Calculated properties

ordered CsK0.5Rb0.5TeSe2 (No. 8) by SCAN (remark: doubtful: it includes the strain energy of another functional's geometry) → formation energy from the elements -0.98 eV atom⁻¹
BaCa3Ge2 (Pmc21), (010) surface, 9.0 Å film by TM → valence band maximum below the vacuum level 2.78 eV
NbNi4P2 (P42/mnm), (001) surface, 7.0 Å film by HSE06 hybrid DFT → computed band gap E_g 0.00 eV
TiNb2Mo3 (No. 35), (010) facet, 11.3 Å film by HSE06 hybrid DFT → workfunction 4.59 eV